Simulation summary

Crystal & Space group & Case & measured & Functional & Remark & Result \\
\hline
InGaPSb & P3m1 & -1% biaxial strain in the (0001) plane & - & LDA & - & D(E) averaged from about 0.2 eV below to about 0.2 eV above EF 0.169 states/eV per atom; average vF 3.441 10⁵ m/s \\
LaTiGaGe2 & I-4m2 & - & - & LDA & - & formation energy -0.65 eV per atom \\
γ′-Ni3Al & - & -1% [001] uniaxial strain & unstrained Ni3Al (Cu3Au type, Pm-3m): band gap 0 eV (a metal, no gap) & vdW-DF2 & - & calculated band-gap energy 0.00 eV \\
ordered Cd0.8Hg0.2Se & R3m & under 8 GPa & - & PET-OMat-S (machine-learned potential) & without LO-TO splitting & maximum zone-center phonon frequency (no LO-TO splitting) 220 cm⁻¹ \\
Cd3SnSe4 & I-42m & keeping the Cd3ZnSe4 lattice & - & PET-OMAD-S (machine-learned potential) & - & lowest optical phonon frequency at Γ (imaginary shown as negative) -58.67 cm⁻¹ \\
SrPtSn & P4/nmm & - & - & PBEsol & - & lowest optical phonon frequency at Γ (imaginary shown as negative) -32.30 cm⁻¹ \\
MgLaLuSiO6 & R3 & - & - & HSE06 & doubtful: it includes the strain energy of another functional's geometry & ΔH_mix relative to MgLa2SiO6 (R-3) and MgLu2SiO6 (R-3) 20.84 meV per atom \\
rutile-type CrO2 & - & - & saturation moment per atom 0.653 μB (powder) & OFR2 & not the ground state & magnetization M 0.00 Bohr magnetons per atom \\
LiVCoAl & F-43m & (001) in-plane biaxial strain of -1.2% & - & PBEsol+DMFT & - & largest screened d-shell local moment in the paramagnetic phase 0.053 Bohr magnetons; max. instantaneous d moment 1.924 Bohr magnetons \\
V2PdN & P63/mmc & - & - & r2SCAN & - & e-ph resistivity at 300 K (I ∥ ab) 20.24 μΩ·cm; phonon resistivity ρph parallel to c at T = 300 K 23.73 μΩ·cm; total EPC strength λ 0.415; electronic mean free path ℓ at 300 K 4.817 nm \\
ordered Sc0.5Al0.5N & P3m1 & (11-20) in-plane biaxial strain of +2% & - & HSE06 & - & calculated Eg^dir 4.362 eV \\
RbHgInBr6 & P312 & - & - & PBEsol & - & C33 11.25 GPa; C44 5.04 GPa; ν_VRH 0.357; isotropic aggregate VP 2.037 km/s; polycrystalline shear wave velocity 0.961 km/s; elastic Debye temperature θD 96.99 K \\
Zn6TiO8 & Fm-3m & - & - & PBEsol+U & without LO-TO splitting & maximum zone-center phonon frequency (no LO-TO splitting) 614 cm⁻¹ \\
AgGaPH & P3m1 & on the lattice of KGaPH & - & evGW@r2SCAN & - & calculated Eg^dir 1.671 eV \\
L12 CrPd3 & - & - & - & PBEsol & not the ground state & lowest optical phonon frequency at Γ (imaginary shown as negative) 150.4 cm⁻¹ \\
Na2BeGeSe3S & P1 & (001) in-plane biaxial strain of +1.5% & - & HSE06 & - & calculated Eg^dir 3.184 eV \\
SrGa2Po4 & I422 & - & - & HSE06 & - & calculated band-gap energy 0.30 eV \\
Zr4GaN3 & Pm-3m & - & - & PBEsol & - & formation energy -1.13 eV per atom \\
ordered Mg0.5Zn0.5S0.5Se0.5 & P63mc & under 2 GPa & - & PBEsol & - & lowest optical phonon frequency at Γ (imaginary shown as negative) 37.26 cm⁻¹; directionally averaged lattice thermal conductivity κL at 300 K 11.12 W/(m·K); κL perpendicular to c at 300 K 12.94 W/(m·K); c-axis phonon thermal conductivity κph at T = 300 K 7.476 W/(m·K); isotropic average of the lattice thermal conductivity tensor at 300 K in the absence of isotopic disorder 11.55 W/(m·K) \\
SrMg2P2 & P-3m1 & +1.6% uniaxial strain along [0001] & - & PET-MAD-S 1.6+D3(BJ) (machine-learned potential) & - & volume 23.0 A^3/atom \\
ZnIn2SnN4 & I-4 & - & - & PBEsol & - & lowest optical phonon frequency at Γ (imaginary shown as negative) 124.1 cm⁻¹ \\
Hf4ZnO2S & P-6m2 & - & - & PBEsol & without LO-TO splitting & maximum zone-center phonon frequency (no LO-TO splitting) 405 cm⁻¹ \\
ordered Ba0.5Ca0.5LiZn & P-3m1 & - & - & LDA & - & volume 24.6 A^3/atom \\
MgCoGe & P4/nmm & (001) in-plane biaxial strain of +0.75% & - & HISS & - & lowest optical phonon frequency at Γ (imaginary shown as negative) 157.9 cm⁻¹ \\
NbB & Pnma & - & NbB (Cmcm): Debye temperature 566 K (calorimetric, traces of Nb3B2, low-temperature specific heat) & r2SCAN & - & elastic Debye temperature θD 769.3 K \\
Rh4Co & C2/m & - & - & PBEsol & - & volume 13.0 A^3/atom \\
Te2As2Se & C2/m & - & Te2As2Se (amorphous): optical gap 1.2 eV (absorption gap extrapolated to 0 K) & B1WC & - & calculated band-gap energy 0.91 eV \\
LuAlCl6 & C2 & - & - & LDA & doubtful: it includes the strain energy of another functional's geometry & formation energy -2.08 eV per atom \\
Li2CdGeS2Te2 & Fmm2 & - & - & r2SCAN & - & lowest optical phonon frequency at Γ (imaginary shown as negative) 46.34 cm⁻¹ \\
Zr2SSe2Te & P3m1 & - & - & r2SCAN+D3(BJ) & - & lowest optical phonon frequency at Γ (imaginary shown as negative) 20.53 cm⁻¹ \\
Nb3CuRh2 & C2/m & - & - & HSE06 & - & volume 15.2 A^3/atom \\
BS & P-3m1 & - & - & r2SCAN+rVV10 & - & formation energy -0.54 eV per atom \\